Simulation summary

compound; case; method; remark; result
amorphous 4:1:1 indium-gallium-zinc oxide; "O atom (bonded to 3 In and 1 Zn; 3.84 Å from the defect) at interstitial H (charge +1; as a hydroxyl; nearest metals In at 2.5 Å, Zn at 2.5 Å, In at 2.6 Å, In at 2.8 Å and In at 3.0 Å)"; HSE06 on r2SCAN geometries; "such values missed their lab check; a learned potential made the glass; the sign means little, as η is near 1"; ¹⁷O quadrupole coupling constant (C_Q) 2.77 MHz
non-crystalline Ga-Zn oxide of metal composition Ga:Zn = 1:2; "O atom (bonded to 2 Ga and 2 Zn; 3.08 Å from the defect) at an O vacancy holding one H (charge +1; as H on metal; the missing O was bonded to 4 Zn; nearest metals Zn at 1.7 Å, Zn at 1.9 Å, Zn at 2.1 Å, Zn at 2.4 Å and Zn at 3.4 Å)"; HSE06 on r2SCAN geometries; "such values missed their lab check; a learned potential made the glass"; ¹⁷O quadrupole coupling constant (C_Q) 2.17 MHz
amorphous 3:2:1 indium-gallium-zinc oxide; "O atom (bonded to 1 In and 2 Ga; 2.59 Å from the defect) at an O vacancy (charge 0; the missing O was bonded to 3 In and 1 Ga; nearest metals In at 1.9 Å, In at 2.1 Å, In at 2.4 Å, Ga at 2.4 Å and Ga at 3.7 Å)"; HSE06 on r2SCAN geometries; "such values missed their lab check; a learned potential made the glass; it may ionize in a larger cell"; ¹⁷O quadrupole coupling constant (C_Q) 5.15 MHz
amorphous Ga-Zn oxide (Ga:Zn = 2:1); "O atom (bonded to 2 Ga and 1 Zn; 3.18 Å from the defect) at interstitial H (charge -1; as H on metal; nearest metals Ga at 1.5 Å, Ga at 2.6 Å, Ga at 2.8 Å, Ga at 3.1 Å and Zn at 3.1 Å)"; HSE06 on r2SCAN geometries; "such values missed their lab check; a learned potential made the glass; usually not the lowest form at this charge; includes a lasting rearrangement of the glass"; ¹⁷O quadrupole coupling constant (C_Q) 4.62 MHz
non-crystalline In-Zn oxide of metal composition In:Zn = 1:1; "O atom (bonded to 3 In and 1 Zn; 3.56 Å from the defect) at an O vacancy with one H 2.0 Å away (charge -1; as H on metal; the missing O was bonded to 3 In and 1 Zn; the metals nearest to the vacant site are Zn at 1.5 Å, In at 2.0 Å, In at 2.3 Å, In at 2.8 Å and In at 3.0 Å)"; HSE06 on r2SCAN geometries; "such values missed their lab check; a learned potential made the glass; it may ionize in a larger cell; metals trap two of the electrons, and in HSE06 such forms are almost never as stable as charge +1; the sign means little, as η is near 1"; ¹⁷O quadrupole coupling constant (C_Q) 1.60 MHz
non-crystalline Ga-Zn oxide of metal composition Ga:Zn = 1:1; O atom (bonded to 1 Ga and 3 Zn at 1.84 to 2.11 Å) (the lower in coupling of 2 such), pristine, quenched model 7; r2SCAN meta-GGA; "such values missed their lab check; a learned potential made the glass"; "¹⁷O quadrupole coupling constant (C_Q) -2.65 MHz; electric-field-gradient (EFG) asymmetry η 0.82"
amorphous In-Ga-Zn oxide (In:Ga:Zn = 2:1:2); "O atom (bonded to 3 In; 3.17 Å from the defect) at an O vacancy holding two H (charge +2; as one H on metal and a hydroxyl; the missing O was bonded to 1 In, 1 Ga and 1 Zn; nearest metals Ga at 1.7 Å, In at 2.3 Å, Zn at 2.4 Å, In at 3.3 Å and Zn at 3.4 Å)"; HSE06 on r2SCAN geometries; "such values missed their lab check; a learned potential made the glass"; ¹⁷O quadrupole coupling constant (C_Q) 3.54 MHz
amorphous In-Zn oxide (In:Zn = 2:1); "O atom (bonded to 3 In and 1 Zn; 3.24 Å from the defect) at interstitial H (charge -1; as a hydroxyl; nearest metals Zn at 2.5 Å, In at 2.6 Å, In at 2.6 Å, Zn at 2.7 Å and In at 2.9 Å)"; r2SCAN meta-GGA; "such values missed their lab check; a learned potential made the glass; it may ionize in a larger cell; metals trap two of the electrons, and in HSE06 such forms are almost never as stable as charge +1; includes a lasting rearrangement of the glass"; "¹⁷O quadrupole coupling constant (C_Q) 1.83 MHz; electric-field-gradient (EFG) asymmetry η 0.34"
non-crystalline In-Ga oxide of metal composition In:Ga = 3:1; O atom (bonded to 4 In at 2.14 to 2.27 Å), pristine, quenched model 6; r2SCAN meta-GGA; "such values missed their lab check; a learned potential made the glass"; "¹⁷O quadrupole coupling constant (C_Q) -1.97 MHz; electric-field-gradient (EFG) asymmetry η 0.88"
amorphous 2:3:1 indium-gallium-zinc oxide; "O atom (bonded to 2 In and 2 Ga; 3.54 Å from the defect) at an O vacancy holding one H (charge -1; as H on metal; the missing O was bonded to 1 In, 1 Ga and 2 Zn; nearest metals Zn at 1.8 Å, Zn at 1.9 Å, Ga at 2.1 Å, In at 2.4 Å and In at 3.4 Å)"; LAK on r2SCAN geometries; "such values missed their lab check; a learned potential made the glass; metals trap two of the electrons, and in HSE06 such forms are almost never as stable as charge +1"; ¹⁷O quadrupole coupling constant (C_Q) 2.93 MHz
amorphous In-Zn oxide (In:Zn = 1:2); "O atom (bonded to 1 In and 3 Zn; 2.68 Å from the defect) at an O vacancy holding two H (charge +2; as one H on metal and a hydroxyl; the missing O was bonded to 1 In and 3 Zn; nearest metals Zn at 1.9 Å, Zn at 2.0 Å, In at 2.2 Å, Zn at 2.2 Å and Zn at 2.8 Å)"; LAK on r2SCAN geometries; "such values missed their lab check; a learned potential made the glass"; ¹⁷O quadrupole coupling constant (C_Q) -2.30 MHz
amorphous 1:4:1 indium-gallium-zinc oxide; O atom (bonded to 1 In and 2 Ga at 1.85 to 2.14 Å), pristine, quenched model 5; r2SCAN meta-GGA; "such values missed their lab check; a learned potential made the glass"; "¹⁷O quadrupole coupling constant (C_Q) 5.72 MHz; electric-field-gradient (EFG) asymmetry η 0.81"
amorphous In-Ga-Zn oxide (In:Ga:Zn = 2:1:1); "O atom (bonded to 1 In and 2 Ga; 3.31 Å from the defect) at an O vacancy holding one H (charge -1; as H on metal; the missing O was bonded to 1 Ga and 2 Zn; nearest metals Zn at 1.6 Å, Ga at 1.6 Å, Zn at 2.6 Å, Zn at 2.7 Å and Zn at 3.4 Å)"; HSE06 on r2SCAN geometries; "such values missed their lab check; a learned potential made the glass; it may ionize in a larger cell; metals trap two of the electrons, and in HSE06 such forms are almost never as stable as charge +1"; ¹⁷O quadrupole coupling constant (C_Q) 5.29 MHz
non-crystalline In-Ga oxide of metal composition In:Ga = 2:1; "O atom (bonded to 1 In and 2 Ga; to 2 In and 2 Ga without the defect; 3.93 Å from the defect) at interstitial H (charge -1; as a hydroxyl; nearest metals Ga at 2.5 Å, In at 2.6 Å, In at 2.7 Å, Ga at 2.8 Å and In at 3.5 Å)"; LAK on r2SCAN geometries; "such values missed their lab check; a learned potential made the glass; it may ionize in a larger cell; metals trap two of the electrons, and in HSE06 such forms are almost never as stable as charge +1"; ¹⁷O quadrupole coupling constant (C_Q) 3.80 MHz
non-crystalline In-Zn oxide of metal composition In:Zn = 1:3; "O atom (neighbours Zn at 1.92 Å (which has 4 O), Zn at 1.93 Å (4 O), Zn at 1.97 Å (4 O), Zn at 1.97 Å (3 O); 2.5 Å from the defect) at an O vacancy with one H 2.4 Å away (charge -1; as H on metal; the missing O was bonded to 1 In and 3 Zn; the metals nearest to the vacant site are In at 1.7 Å, Zn at 1.8 Å, Zn at 2.0 Å, Zn at 2.3 Å and In at 3.3 Å)"; LAK on r2SCAN geometries; "such values missed their lab check; a learned potential made the glass; it may ionize in a larger cell; metals trap two of the electrons, and in HSE06 such forms are almost never as stable as charge +1"; "¹⁷O quadrupole coupling constant (C_Q) -1.19 MHz; electric-field-gradient (EFG) asymmetry η 0.24"
non-crystalline Ga-Zn oxide of metal composition Ga:Zn = 5:1; "O atom (bonded to 3 Ga; 3.53 Å from the defect) at interstitial H (charge -1; as H on metal; nearest metals Zn at 1.7 Å, Ga at 1.7 Å, Ga at 2.6 Å, Ga at 2.6 Å and Ga at 3.3 Å)"; HSE06 on r2SCAN geometries; "such values missed their lab check; a learned potential made the glass; usually not the lowest form at this charge"; ¹⁷O quadrupole coupling constant (C_Q) 4.62 MHz